Computed values

Formula	Symmetry	Functional	Mean surface energy of the equilibrium shape [J/m²]	Share of the equilibrium shape on its main form of face [%]	Flatness of the equilibrium shape	Elongation of the equilibrium shape	Sphericity of the equilibrium shape	Formation energy of a 5 nm particle [eV per atom]
Ag2HgSnTe4	I-4	r2SCAN+rVV10	0.357	67	1.02	1	0.92	-0.047